Compound, Case, Method, Remark, Result
dissociation of adsorbed MoO2I2 into adsorbed MoO2I and I on NH-precovered Mo(321) (12.6 NH per nm²), 1.11 nm² cell, harmonic transition-state theory on optB88-vdW//rev-vdW-DF2, "the same calculation in rev-vdW-DF2 missed its lab check on clean surfaces' barriers; it may split as it lands; may be too fast, as any rise to the separated fragments isn't counted", log10 k_fwd (s⁻¹) at 200 °C 8.4; log10 k_fwd (s⁻¹) at 300 °C 9.2; log10 k_fwd (s⁻¹) at 400 °C 9.7
reaction Hf(CH3O)(MeCp)2(NH)* → Hf(CH3O)(MeCp)2N* + H* on Hf/N-terminated HfN(100), -, harmonic transition-state theory on rev-vdW-DF2, this method missed its lab check on barriers, "log10 k_fwd (s⁻¹) at 200 °C -2.1; log10 k_fwd (s⁻¹) at 300 °C 0.5; log10 k_fwd (s⁻¹) at 400 °C 2.2; log10(k_rev/s⁻¹) at 300 °C, per site at unit coverages -0.7"
reaction Rh(C2H4)2(acac)* → Rh(CH3C(O)CHC(CH2)O)(C2H4)2* + H* on Rh(211) precovered with 1.7 acac per nm², "1.78 nm² cell, acac: acetylacetonate", harmonic transition-state theory on rev-vdW-DF2, "this method missed its lab check on clean surfaces' barriers; may be too fast, as any rise to the separated fragments isn't counted", log10 k_fwd (s⁻¹) at 200 °C 8.1; log10 k_fwd (s⁻¹) at 300 °C 9.0; log10 k_fwd (s⁻¹) at 400 °C 9.6
bond scission of adsorbed CH2CF2 that gives CHCF2* and H* on iridium (100), -, harmonic transition-state theory on r²SCAN+rVV10//rev-vdW-DF2, the same calculation in rev-vdW-DF2 missed its lab check on barriers, "log10 k_fwd (s⁻¹) at 200 °C 10.3; log10 k_fwd (s⁻¹) at 300 °C 10.7; log10 k_fwd (s⁻¹) at 400 °C 11.0; log10(k_rev/s⁻¹) at 300 °C, per site at unit coverages 6.9; log10 of the reaction probability per gas-surface collision at 300 °C 0.0"